* gas-phase dissociative electron attachment e⁻ + TaCl4(OSiMe3) → TaCl4⁻ + OSiMe3: ωB97M-V//ωB97X-D3(BJ) (remark: not checked against measurements; a ground state's spin is unsure) thermodynamic threshold (T = 0 K) 2.92 eV
* gas-phase dissociative ionization e⁻ + Si(O)HMe → SiHMe + O⁺ + 2 e⁻: r²SCAN-D4//ωB97X-D3(BJ) (remark: not checked against measurements) thermodynamic threshold (T = 0 K) 20.32 eV
* electron-impact ion-pair formation of Ru⁺ and S⁻ from gas-phase RuS: PBE0-D3(BJ)//ωB97X-D3(BJ) (remark: not checked against measurements; includes a large, rough spin-orbit shift; an atom's spin-orbit lowering may be too small) thermodynamic threshold (T = 0 K) 9.25 eV
* gas-phase dissociative ionization e⁻ + P(OMe)3 → P(OMe)2 + OCH3⁺ (rearranged) + 2 e⁻: B2GP-PLYP-D3(BJ)//ωB97X-D3(BJ) (remark: not checked against measurements) thermodynamic threshold (T = 0 K) 11.07 eV
* gas-phase dissociative ionization e⁻ + MoCl3(NEtMe) → MoCl3⁺ + NEtMe + 2 e⁻: B2GP-PLYP-D3(BJ)//ωB97X-D3(BJ) (remark: not checked against measurements) thermodynamic threshold (T = 0 K) 11.98 eV
* AlCl⁻ formation from gaseous AlCl(NH3) by electron-induced dipolar dissociation with loss of NH3⁺: r²SCAN-D4//ωB97X-D3(BJ) (remark: not checked against measurements) thermodynamic threshold (T = 0 K) 10.12 eV
* gas-phase electron-impact dissociative ionization e + Co(CO)(NO)(PF3) → Co(CO)(NO)⁺ + PF3 + 2e: B2GP-PLYP-D3(BJ)//ωB97X-D3(BJ) (remark: not checked against measurements) thermodynamic threshold (T = 0 K) 8.51 eV
* gas-phase dissociative electron attachment e⁻ + 1,4-C6H4(NH2)2 → C6H7N2 (SMILES [NH]c1ccc(N)cc1) + H⁻, parent molecule: 1,4-diaminobenzene: B2GP-PLYP-D3(BJ)//ωB97X-D3(BJ) (remark: not checked against measurements; spin-contaminated) thermodynamic threshold (T = 0 K) 3.23 eV
* dissociative ionization of gaseous BF(NH2)2 into B(NH2)2 + F⁺ + 2 e⁻ by electron impact: ωB97M-V//ωB97X-D3(BJ) (remark: not checked against measurements) thermodynamic threshold (T = 0 K) 24.70 eV
* gas-phase dissociative ionization e⁻ + BEt → B + C2H5⁺ + 2 e⁻: r²SCAN-D4//ωB97X-D3(BJ) (remark: not checked against measurements) thermodynamic threshold (T = 0 K) 11.77 eV
* gas-phase electron-impact dissociative ionization e + AuF3 → AuF2⁺ + F + 2e: ωB97M-V//ωB97X-D3(BJ) (remark: not checked against measurements) thermodynamic threshold (T = 0 K) 13.78 eV
* gas-phase dissociative ionization e⁻ + AsMe2(NCO) → AsMe2 + NCO⁺ + 2 e⁻: PBE0-D3(BJ)//ωB97X-D3(BJ) (remark: not checked against measurements) thermodynamic threshold (T = 0 K) 15.20 eV
* gas-phase dissociative ionization e⁻ + FeCpEt(CO) → FeCpEt⁺ + CO + 2 e⁻: PBE0-D3(BJ)//ωB97X-D3(BJ) (remark: not checked against measurements; a ground state's spin is unsure; a structure keeps a stray imaginary mode) thermodynamic threshold (T = 0 K) 7.91 eV
* dissociative attachment process e + SnCl3(NH2) → Cl + SnCl2(NH2)⁻ in the gas phase: r²SCAN-D4//ωB97X-D3(BJ) (remark: not checked against measurements) thermodynamic threshold (T = 0 K) 0.23 eV
* gas-phase ion-pair formation e⁻ + Ti(tBu)Cl3 → Ti(tBu)Cl2⁺ + Cl⁻ + e⁻: PBE0-D3(BJ)//ωB97X-D3(BJ) (remark: not checked against measurements) thermodynamic threshold (T = 0 K) 7.78 eV
* dissociative attachment process e + NbI2 → I + NbI⁻ in the gas phase: ωB97M-V//ωB97X-D3(BJ) (remark: not checked against measurements; a ground state's spin is unsure) thermodynamic threshold (T = 0 K) 2.12 eV
* gas-phase ion-pair formation e⁻ + AuMe2(PMe3) → AuMe2⁻ + PMe3⁺ + e⁻: PBE0-D3(BJ)//ωB97X-D3(BJ) (remark: not checked against measurements) thermodynamic threshold (T = 0 K) 6.20 eV
* the gas-phase dissociative ionization e⁻ + SiCl3(dmp) → SiCl3 + dmp⁺ (rearranged) + 2 e⁻, dmp: 3-dimethylaminopropyl: ωB97M-V//ωB97X-D3(BJ) (remark: not checked against measurements) thermodynamic threshold (T = 0 K) 8.97 eV
* gas-phase dissociative electron attachment e⁻ + GeHMe → GeMe + H⁻: B2GP-PLYP-D3(BJ)//ωB97X-D3(BJ) (remark: not checked against measurements) thermodynamic threshold (T = 0 K) 2.31 eV
* the gas-phase ion-pair formation e⁻ + Al(O2CH)3 → Al(O2CH)2⁺ + O2CH⁻ + e⁻: CCSD(T)//ωB97X-D3(BJ) (remark: not checked against measurements) thermodynamic threshold (T = 0 K) 8.65 eV
* gas-phase ion-pair formation e⁻ + AsH2(NHMe) → AsH(NHMe)⁺ + H⁻ + e⁻: CCSD(T)//ωB97X-D3(BJ) (remark: not checked against measurements) thermodynamic threshold (T = 0 K) 9.13 eV
* electron attachment to an isolated CH2FCF3 molecule with dissociation into neutral CF3 and the CH2F⁻ anion, parent molecule: 1,1,1,2-tetrafluoroethane: B2GP-PLYP-D3(BJ)//ωB97X-D3(BJ) (remark: not checked against measurements) thermodynamic threshold (T = 0 K) 3.94 eV
* dissociative ionization of gaseous MoO(NH2)2 into Mo(NH2)2 + O⁺ + 2 e⁻ by electron impact: B2GP-PLYP-D3(BJ)//ωB97X-D3(BJ) (remark: not checked against measurements; a ground state's spin is unsure) thermodynamic threshold (T = 0 K) 20.46 eV
* gas-phase dissociative ionization e⁻ + TeEtCl → TeCl⁺ + C2H5 + 2 e⁻: r²SCAN-D4//ωB97X-D3(BJ) (remark: not checked against measurements) thermodynamic threshold (T = 0 K) 10.75 eV
* gas-phase dissociative ionization e⁻ + VO(OMe)3 → VO(OMe)2 + OCH3⁺ (rearranged) + 2 e⁻: ωB97M-V//ωB97X-D3(BJ) (remark: not checked against measurements) thermodynamic threshold (T = 0 K) 10.58 eV
* the gas-phase dissociative ionization e⁻ + BOCl → BO + Cl⁺ + 2 e⁻: CCSD(T)//ωB97X-D3(BJ) (remark: not checked against measurements) thermodynamic threshold (T = 0 K) 17.97 eV
* electron attachment to an isolated Ni(NH2)2 molecule with dissociation into neutral Ni(NH2) and the NH2⁻ anion: PBE0-D3(BJ)//ωB97X-D3(BJ) (remark: not checked against measurements) thermodynamic threshold (T = 0 K) 2.79 eV
* the gas-phase dissociative ionization e⁻ + AlHF2 → AlHF + F⁺ + 2 e⁻: r²SCAN-D4//ωB97X-D3(BJ) (remark: not checked against measurements) thermodynamic threshold (T = 0 K) 24.15 eV
* gas-phase electron-impact dissociative ionization e + IrOF4 → IrF4⁺ + O + 2e: CCSD(T)//ωB97X-D3(BJ) (remark: not checked against measurements; some of this molecule's thresholds have a large triples correction; a ground state's spin is unsure) thermodynamic threshold (T = 0 K) 14.89 eV
* the gas-phase dissociative ionization e⁻ + PtOF → PtO + F⁺ + 2 e⁻: B2GP-PLYP-D3(BJ)//ωB97X-D3(BJ) (remark: not checked against measurements; a ground state's spin is unsure) thermodynamic threshold (T = 0 K) 21.05 eV
* the gas-phase dissociative electron attachment e⁻ + SnMe2(OMe)2 → SnMe2(OMe) + OCH3⁻: B2GP-PLYP-D3(BJ)//ωB97X-D3(BJ) (remark: not checked against measurements) thermodynamic threshold (T = 0 K) 1.98 eV
* gas-phase dissociative electron attachment e⁻ + AlMe2(NSi2H6) → AlMe2 + NSi2H6⁻: B2GP-PLYP-D3(BJ)//ωB97X-D3(BJ) (remark: not checked against measurements) thermodynamic threshold (T = 0 K) 2.08 eV